First-principles data

r²SCAN shifted to the HSE06 gap run on scheelite-type KTcO4 (I41/a) finished: index of refraction at 589 nm for light polarized perpendicular to the c-axis = 1.98, RI at 589 nm (along c) = 1.97
r²SCAN+U run on trigonal BaMnPuO6 (P-31c) finished: energy above hull (E_hull) = 78 meV/atom, crystallographic density Dx = 6.30 g/cc